Simulation summary

Ti2Fe2IrPtGa2 (#115) by r2SCAN meta-GGA -> number of 3d electrons per titanium atom in filled states 2.9, barycentre of the filled part of the Ti 3d band referenced to the Fermi energy -2.53 eV, number of 3d electrons per iron atom in filled states 6.9, barycentre of the filled part of the Fe 3d band referenced to the Fermi energy -1.73 eV, number of 5d electrons per iridium atom in filled states 8.0, barycentre of the filled part of the Ir 5d band referenced to the Fermi energy -3.59 eV
NiPdPt4 (#123) by r2SCAN meta-GGA -> number of 3d electrons per nickel atom in filled states 8.7, barycentre of the filled part of the Ni 3d band referenced to the Fermi energy -2.28 eV, number of 4d electrons per palladium atom in filled states 9.2, barycentre of the filled part of the Pd 4d band referenced to the Fermi energy -2.80 eV, number of 5d electrons per platinum atom in filled states 9.0, barycentre of the filled part of the Pt 5d band referenced to the Fermi energy -3.34 eV
cesium (#139) by r2SCAN meta-GGA -> number of 5p electrons per cesium atom in filled states 6.0, barycentre of the filled part of the Cs 5p band referenced to the Fermi energy -11.28 eV
C2H5KN3O4PS (#2) by r²SCAN+rVV10 -> number of 3p electrons per sulfur atom in filled states 4.7, band center ε_3p − E_VBM of occupied S states -0.95 eV
Ni3Fe(PO4)4 (Pm) by r²SCAN+U -> number of 3d electrons per nickel atom in filled states 8.0, barycentre of the filled part of the Ni 3d band referenced to the Fermi energy -3.27 eV, number of 3d electrons per iron atom in filled states 5.6, barycentre of the filled part of the Fe 3d band referenced to the Fermi energy -5.97 eV, number of 3p electrons per phosphorus atom in filled states 1.0, barycentre of the filled part of the P 3p band referenced to the Fermi energy -5.33 eV
Sr2Ir5B4 (#69) by r2SCAN meta-GGA -> number of 5d electrons per iridium atom in filled states 8.0, barycentre of the filled part of the Ir 5d band referenced to the Fermi energy -3.20 eV, number of 2p electrons per boron atom in filled states 2.6, barycentre of the filled part of the B 2p band referenced to the Fermi energy -4.15 eV
TiNi5P (#123) by r2SCAN meta-GGA -> number of 3d electrons per titanium atom in filled states 2.9, barycentre of the filled part of the Ti 3d band referenced to the Fermi energy -3.12 eV, number of 3d electrons per nickel atom in filled states 8.8, barycentre of the filled part of the Ni 3d band referenced to the Fermi energy -2.64 eV, number of 3p electrons per phosphorus atom in filled states 3.9, barycentre of the filled part of the P 3p band referenced to the Fermi energy -5.96 eV
Na3ScSb2Te6 (#12) by r²SCAN+rVV10 -> number of 3d electrons per scandium atom in filled states 1.6, band center ε_3d − E_VBM of occupied Sc states -2.12 eV, number of 5s electrons per antimony atom in filled states 1.9, band center ε_5s − E_VBM of occupied Sb states -8.61 eV, number of 5p electrons per antimony atom in filled states 2.6, number of 5s electrons per tellurium atom in filled states 1.8